Computed values

When an adlayer of EtCp on Rh(100) (1.16 nm² cell) is calculated with RPBE//rev-vdW-DF2 (remark: not checked against measurements), the mean reaction energy per adsorbate for forming the adlayer from CH4(g) and H2(g), at 0.9 nm⁻² is 6.72 eV, the mean reaction energy per adsorbate for forming the adlayer from CH4(g) and H2(g), at 1.7 nm⁻² is 6.92 eV, the mean reaction energy per adsorbate for forming the adlayer from CH4(g) and H2(g), at 2.6 nm⁻² is 7.25 eV and the mean reaction energy per adsorbate for forming the adlayer from CH4(g) and H2(g), at 3.4 nm⁻² is 7.81 eV.
When an adlayer of dmap on Al/Cu-terminated η2-CuAl(001) (axes b < c < a) (1.23 nm² cell, dmap: 1-dimethylamino-2-propoxide) is calculated with r2SCAN+rVV10//rev-vdW-DF2 (remark: not checked against measurements; may be far too high, as forms that rebuild the surface were set aside), the average formation energy ΔE_form per adsorbed species at 4.1 adsorbates/nm², with gaseous CH4, H2O, NH3 and H2 as references is 3.68 eV.
When atomic N overlayer on the Si-Ti co-terminated (0001) face of Ti5Si3 (lateral cell area: 1.44 nm²) is calculated with rev-vdW-DF2 (remark: not checked against measurements; the surface itself rearranges), the mean energy of formation per adsorbate from N2(g) at 8.3 per nm² is -2.13 eV and the mean energy of formation per adsorbate from N2(g) at 18.8 per nm² is -1.48 eV.
When a layer of F atoms on the Al-terminated (110) facet of D0₂₃-type ZrAl3 (lateral cell area: 1.47 nm²) is calculated with rev-vdW-DF2 (remark: not checked against measurements), the mean energy of formation per adsorbate from F2(g) at 0.7 per nm² is -4.61 eV and the mean energy of formation per adsorbate from F2(g) at 2.0 per nm² is -4.61 eV.
When an adlayer of atomic O on Al/Cu-terminated θ-CuAl2(101) (1.41 nm² cell) is calculated with optB88-vdW//rev-vdW-DF2 (remark: not checked against measurements; the surface itself rearranges; may be far too high, as forms that rebuild the surface were set aside; the thin slab's top layer has slid), the mean energy of formation per adsorbate from O2(g) at 13.5 per nm² is -4.48 eV.